| Crystal | Case | Functional | Remark | Cl 2p3/2 core-level binding energy relative to EF (calibrated against one experimental peak) [eV] |
|---|---|---|---|---|
| bare W(110) | Cl atom (in Cl4Mo; bonded to Mo, and to 3 W of the surface; one of 2 alike) of the adsorbed product of the step MoCl5 → MoCl4* + Cl*, coverage 0.88 per nm² | r2SCAN ΔSCF on r2SCAN+rVV10 geometries | its lab check passed, but had no case like this; the product may have lower forms | 199.62 |